Computed values

Lithium incorporated on the aluminum sublattice in corundum (aluminum(III) oxide) (charge -1, spin 1/2, about C1 symmetry, nucleus: O with 3 Al at 1.79 to 1.90 Å and 1 Li at 1.90 Å, 2.95 Å from the atom with the most spin) was studied in HSE06 hybrid DFT, where its ¹⁷O HFC principal value Aii (lowest in magnitude) equals 1.14 MHz, its ¹⁷O HFC principal value Aii (second largest in magnitude) equals 1.16 MHz, its principal component of A(¹⁷O) with the largest absolute value equals -9.87 MHz and its core-polarisation term of the isotropic ¹⁷O HFCC equals 2.78 MHz.